Computed values

r2SCAN run on AmSb in R-3m, Ga-for-Sb substitution, 1 out of 14 finished: net spin moment of the cell = 0.000 μB, largest spin moment on one atom = 6.535 μB
PET-OMat-S (machine-learned potential) run on Sr4Mg4Ga3Sn in Pm finished: shear modulus (Hill average) = 17.68 GPa, Young's modulus (Hill average) = 44.75 GPa, highest zone-centre vibration of the computed cell = 217.5 cm⁻¹, energy of mixing from SrMgSn and SrMgGa in the Pnma structure = 4.914 meV/atom, Poisson's ratio (Hill average) = 0.266, longitudinal speed of sound in a polycrystal = 3.833 km/s
vdW-DF2 run on TlMnAsI6 in P312 finished: largest spin moment on one atom = 4.231 μB
Stillinger-Weber (force field) run on Zn3S2Te in P63mc finished: lowest optical phonon at the zone centre (negative if imaginary) = 35.63 cm⁻¹
r2SCAN run on VMoSb4 in Cm, Re substituting for Mo, 1 in 6 finished: substitution energy = 1.0 eV
HSE06 run on Sn3Se3S in P21/m, sheet, 1L finished: ionization energy = 5.2 eV
PBEsol run on NbCr3C4 in Pm-3m finished: density of states within about 0.4 eV of the Fermi level = 0.859 states/eV per atom, spin polarisation near the Fermi level = 43.05 %, largest spin moment on one atom = 1.399 μB
r2SCAN run on HfTa2Nb3N6 in P-6m2, S-for-N substitution (next to 6 Nb), 1 out of 24 finished: density of states within about 0.4 eV of the Fermi level = 0.220 states/eV per atom
HSE06 run on Zr2Ni2Sn(100) in P42/mnm, film thickness 14.0 Å (remark: doubtful: it includes the strain energy of another functional's geometry) finished: surface energy = 2.0 J/m2
TM run on RbAgC2 in P4/mmm finished: volume = 26 Å³/atom
r2SCAN run on Mn3Fe2Co6Ge in Imm2 finished: formation energy = -0.2 eV/atom
BEEF-vdW run on PdPt2NiGe2 in P3m1 finished: density of states within about 0.2 eV of the Fermi level = 0.374 states/eV per atom